## PbCdSe₂ [R3̄m], pressurized to 1 GPa
optB88-vdW results
calculated band gap: 0.53 eV

## TiSTe [P3̄m1], constrained to the MoSTe lattice
PBE+D3(BJ) results
mean distance to the nearest neighbour: 2.506 Å
mean distance from the Ti site to its 6 nearest neighbours: 2.580 Å

## In₂GaSb₃ [P3m1]
LDA results
formation energy: -0.08 eV per atom

## YGaBN₃ [Cm]
PBEsol results
density: 5.365 g/cm³
mean distance to the nearest neighbour: 1.758 Å
lattice constant a: 10.36 Å
lattice constant b: 3.122 Å
lattice constant c: 4.446 Å
β of the conventional cell: 114.4 °

## SnSiGeAs₄ [P2], under biaxial strain of -1.5% in the (001) plane
PBE results
volume: 24.6 Å³ per atom

## CdZnSeTe [P3m1], under biaxial strain of +0.5% in the (0001) plane
HSE06 results
calculated band gap: 0.49 eV

## Zn2SSe [P-4m2]
SevenNet-l3i5 (machine-learned potential) results
volume: 21.9 Å³ per atom

## Na₂Cu₂SeTe [P4mm]
PBEsol results
mean electron effective mass: 0.08 electron masses